Simulation summary

compound, space group, system, method, remark, result
tetragonal YCoGa5, P4/mmm, r²SCAN geometry, PBEsol + Boltzmann transport with a constant mean free path, the same calculation in r2SCAN missed its lab check; the mean Hall coefficient's sign depends on the scattering that is assumed, "ordinary Hall coefficient R0 at 295 K in a weak field parallel to a (negative for electron-like carriers) 2.58 ×10⁻¹⁰ m³/C; ordinary Hall resistivity per unit field ρH/B at 295 K for weak B along c (negative for electron-like conduction) -1.85 ×10⁻¹⁰ m³/C; ordinary RH at 295 K (low-field limit, directional average, negative if electron-like) 1.10 ×10⁻¹⁰ m³/C"
reaction Pb(OH)2(g) → Pb(OH)(g) + OH(g), -, -, CCSD(T)//ωB97X-D3(BJ), not checked against measurements, ΔE_diss(0 K) 3.44 eV
"interstitial Sc impurity in hydrogenated silicon carbonitride dielectric (amorphous SiCN:H, [H] = 39 at.%)", -, "q = +1, mean over supercells", r²SCAN, the glass is a bond-switching model, Bader net charge qB of Sc at the initial site of the migration path 1.91 e; N↑ − N↓ in the initial state of migration 0 μ_B; shortest interatomic distance to Sc in the initial state of migration 1.98 Å; strain energy of the amorphous host at the initial state of the hop 5.97 eV
amorphous In-Ga-O with In:Ga = 1:2, -, "O atom (bonded to 1 In and 2 Ga; to 3 Ga without the defect; 3.57 Å from the defect) at interstitial H (charge -1; as a hydroxyl; nearest metals Ga at 2.5 Å, In at 2.6 Å, Ga at 2.7 Å, In at 2.7 Å and In at 3.5 Å)", r²SCAN, "such values missed their lab check; a learned potential made the glass; metals trap two of the electrons, and in HSE06 such forms are almost never as stable as charge +1; includes a lasting rearrangement of the glass", ¹⁷O QCC (C_Q) 5.10 MHz; electric-field-gradient (EFG) asymmetry η 0.40